{"formula": "polar orthorhombic (Pca21) HfO2 with Mg on 3.12% of the cation sites and compensating vacancies on 1.56% of the O sites", "case": "(111) film at -3% biaxial strain, one quasi-random Hf31MgO63 cell, uniform polarization reversal through the tetragonal structure", "xc": "PBEsol", "remark": "not checked against measurements", "switching barrier Eb [meV per formula unit]": 35.7, "relative energy of the reversed state (initial state = 0, dopants not redistributed) [meV per formula unit]": 12.8, "c-axis spontaneous polarization, half the polarization change on switching [μC/cm²]": 54.5}
{"formula": "polar orthorhombic (Pca21) HfO2 with La on 6.25% of the cation sites and F on 3.12% of the anion sites", "case": "stress-free, one quasi-random Hf30La2O62F2 cell, uniform polarization reversal with the polar and spacer layers swapping roles", "xc": "r2SCAN", "remark": "not checked against measurements", "switching barrier Eb [meV per formula unit]": 57.4, "relative energy of the reversed state (initial state = 0, dopants not redistributed) [meV per formula unit]": 31.6, "c-axis spontaneous polarization, half the polarization change on switching [μC/cm²]": 47.1}
{"formula": "polar orthorhombic (space group No. 29) ZrO2 co-substituted with Al (3.12% of cation sites) and Ga (3.12% of cation sites) plus compensating O-site vacancies (1.56% of O sites)", "case": "stress-free, one quasi-random Zr30AlGaO63 cell, lowest unconstrained path found for polarization reversal in 32 formula units", "xc": "LDA", "remark": "not checked against measurements", "switching barrier Eb [meV per formula unit]": 27.3}
{"formula": "(Mg, Mo)-codoped w-AlN with Mg on 12.5% and Mo on 4.17% of cation sites", "case": "stress-free, one quasi-random Al40Mg6Mo2N48 cell, lowest unconstrained path found for polarization reversal in 48 formula units", "xc": "PBEsol", "remark": "not checked against measurements", "switching barrier Eb [meV per formula unit]": 71.9}
{"formula": "(Zn, Mo)-codoped w-GaN with Zn on 12.5% and Mo on 4.17% of cation sites", "case": "stress-free, one quasi-random Ga40Zn6Mo2N48 cell, lowest unconstrained path found for polarization reversal in 48 formula units", "xc": "r²SCAN+rVV10", "remark": "not checked against measurements", "switching barrier Eb [meV per formula unit]": 101.4}
{"formula": "indium-doped wurtzite AlN (8.33% of cation sites)", "case": "(0001) film at +3% biaxial strain, one quasi-random Al44In4N48 cell, uniform polarization reversal through the layered hexagonal structure", "xc": "r2SCAN", "remark": "not checked against measurements", "switching barrier Eb [meV per formula unit]": 266.7, "relative energy of the reversed state (initial state = 0, dopants not redistributed) [meV per formula unit]": 0.1, "c-axis spontaneous polarization, half the polarization change on switching [μC/cm²]": 118.9}
{"formula": "cation-codoped polar orthorhombic HfO2 containing Gd (6.25% of cation sites) and Ta (6.25% of cation sites)", "case": "stress-free, one quasi-random Hf28Gd2Ta2O64 cell, uniform polarization reversal with the polar and spacer layers swapping roles", "xc": "LDA", "remark": "not checked against measurements; another path to the same state is lower", "switching barrier Eb [meV per formula unit]": 123.9}
{"formula": "boron-doped wurtzite Al0.75Sc0.25N (4.17% of cation sites)", "case": "stress-free, one quasi-random Al34Sc12B2N48 cell, lowest unconstrained path found for polarization reversal in 48 formula units", "xc": "r²SCAN+rVV10", "remark": "not checked against measurements", "switching barrier Eb [meV per formula unit]": 63.1}
{"formula": "scandium-doped wurtzite GaN (25% of cation sites)", "case": "(0001) film at 0% biaxial strain, one quasi-random Ga36Sc12N48 cell, lowest unconstrained path found for polarization reversal in 48 formula units", "xc": "HSE06 on r²SCAN+rVV10 geometries", "remark": "not checked against measurements", "switching barrier Eb [meV per formula unit]": 90.1}
{"formula": "yttrium-doped wurtzite Al0.67Sc0.33N (8.33% of cation sites)", "case": "(0001) film at +2% biaxial strain, one quasi-random Al28Sc16Y4N48 cell, uniform polarization reversal through the layered hexagonal structure", "xc": "PBEsol", "remark": "not checked against measurements", "switching barrier Eb [meV per formula unit]": 81.8, "relative energy of the reversed state (initial state = 0, dopants not redistributed) [meV per formula unit]": 3.2}
{"formula": "wurtzite AlN with Lu on 8.33% of the cation sites", "case": "(0001) film at +2% biaxial strain, one quasi-random Al44Lu4N48 cell, lowest unconstrained path found for polarization reversal in 48 formula units", "xc": "HSE06 on r²SCAN+rVV10 geometries", "remark": "not checked against measurements", "switching barrier Eb [meV per formula unit]": 68.0}
{"formula": "polar Pca2₁ phase of HfO2 with 3.12 cat.% Te", "case": "stress-free, one quasi-random Hf31TeO64 cell, uniform polarization reversal with the polar and spacer layers swapping roles", "xc": "PBEsol", "remark": "not checked against measurements", "switching barrier Eb [meV per formula unit]": 86.6, "relative energy of the reversed state (initial state = 0, dopants not redistributed) [meV per formula unit]": 0.0, "c-axis spontaneous polarization, half the polarization change on switching [μC/cm²]": 52.3}
{"formula": "indium-doped wurtzite GaN (33.3% of cation sites)", "case": "stress-free, one quasi-random Ga32In16N48 cell, lowest unconstrained path found for polarization reversal in 48 formula units", "xc": "HSE06 on r²SCAN+rVV10 geometries", "remark": "not checked against measurements", "switching barrier Eb [meV per formula unit]": 104.0}
{"formula": "ZrO2 in its polar orthorhombic Pca2₁ form with Ce replacing 12.5% of the cations, the dopants placed on neighbouring sites", "case": "stress-free, Zr28Ce4O64 cell, uniform polarization reversal with the polar and spacer layers swapping roles", "xc": "HSE06 on r²SCAN+rVV10 geometries", "remark": "not checked against measurements", "switching barrier Eb [meV per formula unit]": 22.3}
{"formula": "(Mg, Zr)-codoped w-GaN with Mg on 4.17% and Zr on 4.17% of cation sites", "case": "stress-free, one quasi-random Ga44Mg2Zr2N48 cell, lowest unconstrained path found for polarization reversal in 48 formula units", "xc": "r²SCAN+rVV10", "remark": "not checked against measurements", "switching barrier Eb [meV per formula unit]": 114.1}
{"formula": "polar Pca2₁ phase of Hf0.5Zr0.5O2 with 6.25 cat.% Ce", "case": "(001) film at -2% biaxial strain, one quasi-random Hf15Zr15Ce2O64 cell, lowest unconstrained path found for polarization reversal in 32 formula units", "xc": "r²SCAN+rVV10", "remark": "not checked against measurements", "switching barrier Eb [meV per formula unit]": 34.3}
{"formula": "cation-codoped polar orthorhombic ZrO2 containing La (6.25% of cation sites) and Ta (6.25% of cation sites)", "case": "stress-free, one quasi-random Zr28La2Ta2O64 cell, uniform polarization reversal through the tetragonal structure", "xc": "LDA", "remark": "not checked against measurements; probably an upper bound", "switching barrier Eb [meV per formula unit]": 25.1}
{"formula": "magnesium-doped wurtzite ZnO (50% of cation sites)", "case": "(0001) film at +1% biaxial strain, one quasi-random Zn24Mg24O48 cell, uniform polarization reversal through the layered hexagonal structure", "xc": "LDA", "remark": "not checked against measurements", "switching barrier Eb [meV per formula unit]": 120.8, "relative energy of the reversed state (initial state = 0, dopants not redistributed) [meV per formula unit]": 0.0}
{"formula": "polar orthorhombic (space group No. 29) Hf0.5Zr0.5O2 co-substituted with Gd (6.25% of cation sites) and Sc (6.25% of cation sites) plus compensating O-site vacancies (3.12% of O sites)", "case": "stress-free, one quasi-random Hf14Zr14Gd2Sc2O62 cell, uniform polarization reversal with oxygen crossing the cation planes, through Pbcm", "xc": "LDA", "remark": "not checked against measurements; the polar phase is strongly distorted", "switching barrier Eb [meV per formula unit]": 169.5, "relative energy of the reversed state (initial state = 0, dopants not redistributed) [meV per formula unit]": 38.4, "c-axis spontaneous polarization, half the polarization change on switching [μC/cm²]": 74.8}
{"formula": "polar orthorhombic (Pca21) Hf0.5Zr0.5O2 with Y on 6.25% of the cation sites and compensating vacancies on 1.56% of the O sites", "case": "(001) film at -3% biaxial strain, one quasi-random Hf15Zr15Y2O63 cell, uniform polarization reversal with the polar and spacer layers swapping roles", "xc": "r2SCAN", "remark": "not checked against measurements", "switching barrier Eb [meV per formula unit]": 54.9, "relative energy of the reversed state (initial state = 0, dopants not redistributed) [meV per formula unit]": 25.8, "c-axis spontaneous polarization, half the polarization change on switching [μC/cm²]": 56.2}
{"formula": "polar orthorhombic (space group No. 29) HfO2 co-substituted with Al (12.5% of cation sites) and Ge (6.25% of cation sites) plus compensating O-site vacancies (3.12% of O sites)", "case": "stress-free, one quasi-random Hf26Al4Ge2O62 cell, lowest unconstrained path found for polarization reversal in 32 formula units", "xc": "r2SCAN", "remark": "not checked against measurements; the polar phase is strongly distorted", "switching barrier Eb [meV per formula unit]": 24.3}
{"formula": "polar orthorhombic (Pca21) ZrO2 with B on 6.25% of the cation sites and compensating vacancies on 1.56% of the O sites", "case": "stress-free, one quasi-random Zr30B2O63 cell, uniform polarization reversal with oxygen crossing the cation planes, through Pbcm", "xc": "LDA", "remark": "not checked against measurements", "switching barrier Eb [meV per formula unit]": 106.1, "relative energy of the reversed state (initial state = 0, dopants not redistributed) [meV per formula unit]": 11.9, "c-axis spontaneous polarization, half the polarization change on switching [μC/cm²]": 63.0}
{"formula": "gadolinium-doped wurtzite GaN (16.7% of cation sites)", "case": "(0001) film at +1% biaxial strain, one quasi-random Ga40Gd8N48 cell, uniform polarization reversal through the layered hexagonal structure", "xc": "LDA", "remark": "not checked against measurements", "switching barrier Eb [meV per formula unit]": 410.2, "relative energy of the reversed state (initial state = 0, dopants not redistributed) [meV per formula unit]": 3.2}
{"formula": "polar orthorhombic (Pca21) HfO2 with Ba on 3.12% of the cation sites and compensating vacancies on 1.56% of the O sites", "case": "(001) film at 0% biaxial strain, one quasi-random Hf31BaO63 cell, uniform polarization reversal with oxygen crossing the cation planes, through Pbcm", "xc": "PBEsol", "remark": "not checked against measurements", "switching barrier Eb [meV per formula unit]": 160.2, "relative energy of the reversed state (initial state = 0, dopants not redistributed) [meV per formula unit]": -0.1, "c-axis spontaneous polarization, half the polarization change on switching [μC/cm²]": 64.9}